Computed values

## Hf3TiFe8 [R3m], -1.5% biaxial strain in the (10-10) plane
GGA-PBEsol results
remark: doubtful
strain normal to the (10-10) plane: 1.236 %